HSE06 on r2SCAN geometries run on amorphous indium gallium zinc oxide with an atomic ratio of In:Ga:Zn = 1:1:4, Zn atom (with a share of the trapped electrons; neighbours O at 1.97, 2.05 and 2.07 Å; nearest metal Zn at 2.50 Å; 1.58 Å from the defect) at an O vacancy with one H 2.9 Å away (charge -1; as H on metal; the missing O was bonded to 4 Zn; the metals nearest to the vacant site are Zn at 1.1 Å, Zn at 1.6 Å, Zn at 2.2 Å, Zn at 3.2 Å and Zn at 3.3 Å) (remark: such values missed their lab check; a learned potential made the glass; metals trap two of the electrons, and in HSE06 such forms are almost never as stable as charge +1; includes a lasting rearrangement of the glass) finished: ⁶⁷Zn quadrupole coupling C_Q (eQV_zz/h) = -12.7 MHz, asymmetry parameter of the nuclear quadrupole interaction = 0.05
DFT (r2SCAN) run on amorphous Ga-Zn oxide (Ga:Zn = 1:5), Zn atom (bonded to 4 O at 1.88 to 2.06 Å), defect-free, quenched sample 5 (remark: such values missed their lab check; a learned potential made the glass) finished: ⁶⁷Zn quadrupole coupling C_Q (eQV_zz/h) = 22.5 MHz, asymmetry parameter of the nuclear quadrupole interaction = 0.59
HSE06 on r2SCAN geometries run on amorphous oxide of In and Zn in the atomic ratio 2:1, Zn atom (bonded to 4 O; 3.11 Å from the defect) at an O vacancy (charge 0; the missing O was bonded to 3 In; nearest metals In at 1.6 Å, In at 2.0 Å, In at 2.4 Å, Zn at 3.1 Å and In at 3.5 Å) (remark: such values missed their lab check; a learned potential made the glass; the sign means little, as η is near 1) finished: ⁶⁷Zn quadrupole coupling C_Q (eQV_zz/h) = 17.4 MHz
HSE06 on r2SCAN geometries run on amorphous oxide of Ga and Zn in the atomic ratio 1:1, Zn atom (bonded to 4 O; 3.68 Å from the defect) at an O vacancy (charge +2; the missing O was bonded to 2 Ga and 1 Zn; nearest metals Ga at 1.8 Å, Zn at 2.5 Å, Ga at 2.6 Å, Ga at 2.7 Å and Ga at 3.4 Å) (remark: such values missed their lab check; a learned potential made the glass; includes a lasting rearrangement of the glass) finished: ⁶⁷Zn quadrupole coupling C_Q (eQV_zz/h) = -14.9 MHz